First-principles data

With LDA on r2SCAN+rVV10 geometries, we obtain for a slab model of the orthorhombic Pca21 HfO2 (111) surface (free-standing, 5 cation layers) (polar axis ∥ c, 1×2 cell (90 Å²), F⁻ added on the (+) face and O→F substitution on the (−) face, 1 each per cell) (remark: not checked against measurements) a polymorph energy of the bulk from which the slab was cut, measured from the monoclinic (P21/c) bulk of 48.6 meV per cation and a vacuum level difference between the polar faces (positive minus negative) of -0.65 eV. With one-shot HSE06 on r2SCAN+rVV10 orbitals and geometries, we obtain for a slab model of the orthorhombic Pca21 Hf0.5Zr0.5O2 (010) surface (free-standing, 3 cation layers) (clean slab, c as the polar axis, Hf layers alternating with Zr layers) (remark: not checked against measurements) a polymorph energy of the bulk from which the slab was cut, measured from the monoclinic (P21/c) bulk of 66.1 meV per cation. Calculations on an isolated slab with 2 metal-atom layers built from bulk antipolar Pbca ZrO2 in the (211) orientation (indices in the a, b, c = 10.1, 5.3, 5.1 Å setting, adsorbate-free) with r2SCAN on r2SCAN+rVV10 geometries (remark: not checked against measurements) yield a polymorph energy of the bulk from which the slab was cut, measured from the monoclinic (P21/c) bulk of 39.8 meV per cation.